Simulation summary

[r2SCAN meta-GGA] anatase (titanium dioxide), lanthanum hopping between interstitial positions, path: the lowest for long-range travel within one plane, charge +3 (remark: a rival form or path lies close; not checked against measurements): energy barrier to migration with the cell volume changed hydrostatically by +1.5% = 1.490 eV, diffusion barrier for the most favourable orientation under uniaxial [100] loading, strain -1% = 1.318 eV, diffusion barrier for the most favourable orientation under uniaxial [100] loading, strain +1% = 1.308 eV